According to transition-state theory on r2SCAN+rVV10, MoF6 adsorbed on a full inhibitor layer of bis(dimethylamino)dimethylsilane (bound by SiMe2(NMe2)2 + H* → SiC4H12N* + C2H7N; 2.1 per nm²) on amorphous SiO2 surface with an OH density of 4.1 nm⁻² (1.45 nm² cell, gas at 10 Pa) (remark: not checked against measurements; one patch of a glass that a learned potential made; the slab has a lower form; with estimated vibrations) has a common logarithm of the fraction of sites occupied by the intact molecule at equilibrium at 400 °C, disregarding reactions of -7.5.